Simulation summary

| compound | system | functional | remark | result |
|---|---|---|---|---|
| bare W(110) | reaction MoO2Cl2 → MoO2Cl* + Cl* at a full inhibitor layer of butanethiol (bound by BuSH → C4H9S* + ½ H2; 6.1 per nm²), 1.48 nm² cell | r²SCAN+rVV10 | the inhibitors move aside, over an unknown barrier | reacting Mo-Cl distance at the transition state 3.19 Å; reacting Mo-W distance at the transition state 2.72 Å; reacting Cl-W distance at the transition state 2.55 Å |
| bare TiN(100) | reaction [C6H6N]* + Ru(cymene)(chd) → [C6H6N]Ru(cymene)* + chd (Ru(cymene)(chd) = (1,3-cyclohexadiene)(p-cymene)ruthenium) at a full inhibitor layer of aniline (bound by aniline → C6H6N* + ½ H2; 4.5 per nm²), less one molecule per cell,, 1.78 nm² cell | optB88-vdW//r²SCAN+rVV10 | not checked against measurements | overall reaction energy, separated reactants to separated products 1.81 eV |
| methylated amorphous SiO2 (a model of SiOCH), with 2.8 Si-CH3 and 1.4 OH per nm² | reaction O-H* + Si(NCO)4 → O-Si(NCO)3* + HNCO, 1.45 nm² cell | ωB97M-V//r²SCAN+rVV10 | not checked against measurements; one patch of a glass that a learned potential made; the slab may have a lower form | adsorbed-product state energy with respect to the isolated reactants -1.23 eV; overall reaction energy, separated reactants to separated products -0.74 eV; reaction energy including product desorption, relative to the separated reactants, with the surface annealed -0.88 eV; desorption energy E$_{des}$ of the gas-phase product 0.49 eV |
| ruthenium (0001) surface with an ordered (2×2) oxygen adlayer in hcp hollows at 1/4 monolayer coverage | methoxo(methyl)bis(methylcyclopentadienyl)hafnium adsorbed, A = 1.01 nm², P = 10 Pa | transition-state theory on rev-vdW-DF2//r²SCAN+rVV10 | not checked against measurements; crowded by its periodic images | common logarithm of the fraction of sites occupied by the intact molecule at equilibrium at 250 °C, disregarding reactions -5.3 |
| a-HfO$_{2}$ with an OH site density of 6.7 sites/nm² | reaction C3H3N2* + H* → imidazole at a full inhibitor layer of imidazole (bound by imidazole + OH* → C3H3N2* + H2O; 3.3 per nm²), 1.19 nm² surface unit cell | transition-state theory on ωB97M-V//r²SCAN+rVV10 | r2SCAN+rVV10 missed its lab check on layers' densities and losses; one patch of a glass that a learned potential made | base-10 logarithm of the forward rate constant in s⁻¹ at 250 °C 11.0 |
| clean (111) facet of Cu | reaction HfCp2Me2 → Hf(C5H5)2Me* + Me* (HfCp2Me2 = bis(cyclopentadienyl)dimethylhafnium) at a full inhibitor layer of acetic acid (bound by AcOH → C2H3O2* + ½ H2; 6.7 per nm²), less one molecule per cell,, 1.48 nm² surface unit cell | r²SCAN+rVV10 | an unconfirmed saddle; the inhibitors move aside, over an unknown barrier | net Bader charge of the reacting Cu atom at the TS 0.16 e; net Bader charge of the reacting Hf atom at the TS 1.98 e; net Bader charge of the reacting C atom at the TS -0.35 e |